DFT-r2SCAN run on Hf₃Si₂ (#127) finished: density = 10.96 g/cm³, energy above competing phases = -21 meV/atom, cohesive energy = 6.53 eV/atom, states at Fermi level = 0.64 per eV per atom [measured: density 10.92 g/cm³ (U3Si2 type)]
DFT-r2SCAN run on TcLi₄O₅ (#87) finished: density = 4.03 g/cm³, energy above competing phases = 24 meV/atom, cohesive energy = 4.65 eV/atom, states at Fermi level = 0.14 per eV per atom
DFT-r2SCAN run on hexagonal Laves phase Mg₂Ca finished: density = 1.74 g/cm³, energy above competing phases = -54 meV/atom, cohesive energy = 1.97 eV/atom, states at Fermi level = 0.57 per eV per atom
DFT-r2SCAN run on Zn₄La₃I (#166) finished: density = 6.28 g/cm³, cohesive energy = 2.99 eV/atom
DFT-r2SCAN run on Sn₂PdRhSc (#156) finished: density = 8.28 g/cm³, cohesive energy = 4.72 eV/atom, states at Fermi level = 0.246 per eV per atom
r2SCAN+rVV10 run on PbHgNa₂ (#63) finished: density = 6.75 g/cm³, energy above competing phases = 27 meV/atom, cohesive energy = 1.75 eV/atom, states at Fermi level = 0.25 per eV per atom
r2SCAN+rVV10 run on InYTe (#129) finished: density = 6.59 g/cm³, energy above competing phases = 151 meV/atom, cohesive energy = 4.19 eV/atom, states at Fermi level = 0.81 per eV per atom
DFT-PBEsol run on Os₂LuSi₂ (#139) finished: density = 12.65 g/cm³, states at Fermi level = 0.54 per eV per atom